[r²SCAN+rVV10 with HSE06 band edges] Au(111) [Fm3̄m] contact on Nb₂O₅(100) [C2/c] (remark: this method failed a lab check: a barrier's change between two metals on one substrate): electron barrier height = 0.271 eV, hole barrier height = 3.84 eV
[r²SCAN+rVV10 with HSE06 band edges] P63mc ZnS(10-10) [4H polytype] on C2/m AlNbO4(001): valence band discontinuity ΔEv (positive if higher in the film) = 2.21 eV, conduction band discontinuity ΔEc (positive if higher in the film) = 0.536 eV
[r²SCAN+rVV10] film of GaS(0001) [P6₃/mmc] on AlF₃(0001) [R3̄c]: W_sep = 0.149 J m-2, minimum interfacial distance = 3.01 Å, dipole-induced potential shift at the interface = -0.0465 eV
[r²SCAN+rVV10] I4/mmm In(101) on R-3m Ba3P2O8(0001) (remark: this method failed a lab check: work of separation): W_sep = 0.326 J m-2
[HSE] Ga₂GeO₅ (#58): computed direct gap Eg^dir = 4.48 eV, bandgap calculated with spin–orbit coupling (SOC) = 4.48 eV
[r²SCAN+rVV10 with HSE06 band edges] MoTe₂/ZrS₃ heterobilayer (remark: this method failed a lab check: barrier for holes): valence band discontinuity ΔEv (positive if higher in the bottom layer) = -1.50 eV
[r²SCAN+rVV10 with HSE06 band edges] SrH₂(001) [Pnma] on InP(110) [F4̄3m]: valence band discontinuity ΔEv (positive if higher in the film) = -1.68 eV, conduction band discontinuity ΔEc (positive if higher in the film) = 1.14 eV
[r²SCAN+rVV10] Pnma MgB4(101) on Fd-3m Ge(100): W_sep = 2.10 J m-2, minimum interfacial distance = 2.05 Å, dipole-induced potential shift at the interface = -1.46 eV
[r²SCAN+rVV10] film of Zn(0001) [P6₃/mmc] on AlAs(110) [F4̄3m] (remark: this method failed a lab check: work of separation): W_sep = 0.594 J m-2
[r²SCAN+rVV10 with HSE06 band edges] Cr₂O₃(011̄2) [R3̄c] on Al₂O₃(011̄2) [R3̄c], fit 2: valence band discontinuity ΔEv (positive if higher in the film) = 1.16 eV, conduction band discontinuity ΔEc (positive if higher in the film) = -2.50 eV
[r²SCAN+rVV10] P63/m Nb3Se4(10-10) on Fm-3m TiN(100): W_sep = 1.42 J m-2, minimum interfacial distance = 2.15 Å, work function of the film minus that of the substrate = 0.875 eV
[HSE06 + SOC] InₓGa₁₋ₓAs (x = 0.875)/In₀.₈₁₂₅Al₀.₀₆₂₅Ga₀.₁₂₅As₀.₄₃₇₅Sb₀.₅₆₂₅ heterostructure (substrate: AlSb(001)): conduction band discontinuity ΔEc (positive if higher in the second layer) = 0.401 eV, valence band discontinuity ΔEv (positive if higher in the first layer) = -0.330 eV, computed bandgap of the first layer = 0.119 eV, computed bandgap of the second layer = 0.190 eV
[r²SCAN+rVV10 with HSE06 band edges] R-3 CaSnO3(01-12) on Pnma YCuS2(100): valence band discontinuity ΔEv (positive if higher in the film) = -3.00 eV, conduction band discontinuity ΔEc (positive if higher in the film) = -0.852 eV
[r²SCAN+rVV10] Fm-3m Ag(111) on F-43m GaP(110), fit 3 (remark: this method failed a lab check: work of separation): W_sep = 1.23 J m-2
[r²SCAN+rVV10 with HSE06 band edges] YPtSb(110) [F4̄3m] on NaI(110) [Fm3̄m], fit 3: valence band discontinuity ΔEv (positive if higher in the film) = 3.49 eV, conduction band discontinuity ΔEc (positive if higher in the film) = -0.339 eV
[r²SCAN+rVV10] In(101)/Ga₂O₃(0001) (corundum type): interfacial separation = 2.10 Å
[r²SCAN+rVV10] film of TiAl(110) [P4/mmm] on MnPd(001) [P4/mmm]: minimum interfacial distance = 2.78 Å, work function of the film minus that of the substrate = -0.249 eV
[r²SCAN+rVV10] Im-3m W(100) on Pmn21 Cu2HgSiS4(110): minimum interfacial distance = 2.34 Å, dipole-induced potential shift at the interface = -0.0582 eV
[r²SCAN+rVV10 with HSE06 band edges] SrZnF₄(001) [I4₁/a] on Cu₂WS₄(001) [I4̄2m]: valence band discontinuity ΔEv (positive if higher in the film) = -3.28 eV, conduction band discontinuity ΔEc (positive if higher in the film) = 2.07 eV
[r²SCAN+rVV10 with HSE06 band edges] CsPbBr₃(100) [Pm3̄m] on MoTe₂(0001) [P6₃/mmc]: valence band discontinuity ΔEv (positive if higher in the film) = 0.340 eV, conduction band discontinuity ΔEc (positive if higher in the film) = 0.154 eV
[r²SCAN+rVV10 with HSE06 band edges] Al(100) [Fm3̄m] contact on Rb₂HgO₂(110) [I4/mmm], fit 3 (remark: this method failed a lab check: a barrier's change between two metals on one substrate): electron barrier height = 0.837 eV, hole barrier height = 2.56 eV
[r²SCAN+rVV10] F-43m GaSb(110) on Pm-3m BaSnO3(100): W_sep = 0.910 J m-2, minimum interfacial distance = 1.91 Å, dipole-induced potential shift at the interface = 0.213 eV
[HSE] InAl₂N₃ (#36): computed direct gap Eg^dir = 3.51 eV, bandgap calculated with spin–orbit coupling (SOC) = 3.50 eV
[HSE06 + SOC] In0.1875Al0.375Ga0.4375N/GaN on GaN(10−10) (remark: this method failed a lab check: barrier for holes): valence band discontinuity ΔEv (positive if higher in the first layer) = -0.100 eV